First-principles data

1. dissociation of adsorbed SiI₃N(C(CH₃)(NCH(CH₃)₂))(CH(CH₃)₂) into adsorbed iPr-amd and adsorbed SiI₃ on Co/Si-terminated CoSi₂(110), iPr-amd: N,N'-diisopropylacetamidinate: harmonic transition-state theory on r2SCAN+rVV10//rev-vdW-DF2 (remark: the same calculation in rev-vdW-DF2 missed its lab check on barriers) log10 kb (s⁻¹ per site, unit coverages) at 300 °C -18.2, log10 of the reactive sticking probability at 300 °C -9.2
2. WBr(ad) → W(ad) + Br(ad) on the Si-terminated tetragonal WSi₂(112) slab pre-dosed with 14.5 Si per nm², slab cell with a surface area of 1.24 nm²: harmonic transition-state theory on optB88-vdW//rev-vdW-DF2 (remark: the same calculation in rev-vdW-DF2 missed its lab check on clean surfaces' barriers; an adsorbed state may be short-lived; the barrier may be too high, as the path starts above the reactants' lowest state; the search may have missed a lower arrangement of the layer) log10 kb (s⁻¹ per site, unit coverages) at 300 °C 5.5
3. reaction SiH₄* → SiH₃* + H* on Ru(0001) precovered with 1.3 hfac per nm², 1.59 nm² cell, hfac: hexafluoroacetylacetonate: harmonic transition-state theory on rev-vdW-DF2 (remark: this method missed its lab check on clean surfaces' barriers; no saddle, as the path falls straight to the products; may be too fast, as any rise to the separated fragments isn't counted; a reactant or product has no intact minimum) log10 kb (s⁻¹ per site, unit coverages) at 300 °C 10.8
4. elementary step HCOOH* → HCO* + OH* over Mo(321) in the presence of 3.0 preadsorbed (CH₃)₃CN species per nm², slab cell with a surface area of 1.67 nm²: harmonic transition-state theory on RPBE//rev-vdW-DF2 (remark: the layer has a lower arrangement that the search missed; counts from the reactant's rearranged layer; the top may be too high, as its layer is in a higher form than the reactant's; the search may have missed a lower arrangement of the layer) log10 kb (s⁻¹ per site, unit coverages) at 300 °C -9.1